| Crystal | Case | Functional | Remark | Result |
|---|---|---|---|---|
| homogeneous gas-phase protolytic reaction between SiCl(NH2)3 and NH3 producing Si(NH2)4 and HCl | - | PW6B95-D3(BJ)//ωB97X-D3(BJ) | the same calculation in ωB97M-V missed its lab check on activation energies | transition-state enthalpy at 298 K (relative to the separated reactants, singlet path, step 1 of 2) 24.4 kJ/mol |
| homogeneous gas-phase protolytic reaction between SiCl(CH3)3 and PH3 producing CH3Si(CH3)2PH2 and HCl | - | PW6B95-D3(BJ)//ωB97X-D3(BJ) | the same calculation in ωB97M-V missed its lab check on activation energies | transition-state enthalpy at 298 K (relative to the separated reactants, singlet path, step 1 of 2) 128.4 kJ/mol |
| homogeneous gas reaction in which ReF6 and BCl3 swap ligands to yield ReClF5 and BCl2F | - | PBE0-D3(BJ)//ωB97X-D3(BJ) | not checked against measurements; strong spin-orbit coupling is left out | transition-state enthalpy at 298 K (relative to the separated reactants, doublet path, step 1 of 2) 85.3 kJ/mol |
| the gas-phase silylation PtCl2(CO)2 + SiHCl3 → Pt(SiCl3)Cl(CO)2 + HCl | - | PW6B95-D3(BJ)//ωB97X-D3(BJ) | not checked against measurements; a lower saddle may exist | transition-state enthalpy at 298 K (relative to the separated reactants, singlet path, step 1 of 2) 124.6 kJ/mol |
| homogeneous gas reaction in which Co(CH2CHCH2)(CO)3 and BCl3 swap ligands to yield CoCl(CO)3 and BCl2CH2CHCH2 | - | ωB97M-V//ωB97X-D3(BJ) (ωB97X-V for some structures) | not checked against measurements; part of the path wasn't followed, so the barrier may be higher | transition-state enthalpy at 298 K (relative to the separated reactants, singlet path, step 2 of 2) -7.2 kJ/mol |
| homogeneous gas-phase protolytic reaction between PtF6 and CH3CH2OH producing Pt(CH3CH2O)F5 and HF | - | PBE0-D3(BJ)//ωB97X-D3(BJ) | the same calculation in ωB97M-V missed its lab check on activation energies; strong spin-orbit coupling is left out | transition-state enthalpy at 298 K (relative to the separated reactants, triplet path, step 1 of 2) -44.4 kJ/mol |
| ligand-exchange channel of the gas-phase Si(OCH3)4 + SiH3N(CH3)2 reaction leading to Si(N(CH3)2)(OCH3)3 + SiH3OCH3 | - | r2SCAN-D4//ωB97X-D3(BJ) | not checked against measurements | transition-state enthalpy at 298 K (relative to the separated reactants, singlet path, step 1 of 2) 38.3 kJ/mol |
| homogeneous gas reaction in which WBr5 and Al(CH3)3 swap ligands to yield W(CH3)Br4 and Al(CH3)2Br | - | r2SCAN-D4//ωB97X-D3(BJ) (ωB97X-V for some structures) | not checked against measurements; part of the path wasn't followed, so the barrier may be higher; strong spin-orbit coupling is left out | transition-state enthalpy at 298 K (relative to the separated reactants, doublet path) -36.5 kJ/mol |
| gas-phase ligand exchange Ta((CH3)3CN)(N(CH3)2)3 + BCl3 → Ta((CH3)3CN)(N(CH3)2)2Cl + BCl2N(CH3)2 | - | r2SCAN-D4//ωB97X-D3(BJ) | not checked against measurements | transition-state enthalpy at 298 K (relative to the separated reactants, singlet path, step 2 of 2) -135.3 kJ/mol |
| the gas-phase abstraction Ir(acac)(CO)2 + O → Ir(CH3C(O)CHC(CH2)O)(CO)2 + OH | acac: acetylacetonate | PW6B95-D3(BJ)//ωB97X-D3(BJ) | the same calculation in ωB97M-V missed its lab check on activation energies | transition-state enthalpy at 298 K (relative to the separated reactants, triplet path, step 2 of 2) 8.4 kJ/mol |
| the gas-phase oxidative addition RhCp + H2S → RhHCp(SH) | - | ωB97M-V//ωB97X-D3(BJ) | this method missed its lab check on activation energies; part of the path wasn't followed, so the barrier may be higher | transition-state enthalpy at 298 K (relative to the separated reactants, triplet path) -77.6 kJ/mol |
| the gas-phase protolysis SiH(N(CH3)2)3 + HI → SiHI(N(CH3)2)2 + HN(CH3)2 | - | ωB97M-V//ωB97X-D3(BJ) | this method missed its lab check on activation energies | transition-state enthalpy at 298 K (relative to the separated reactants, singlet path, step 2 of 2) -16.2 kJ/mol |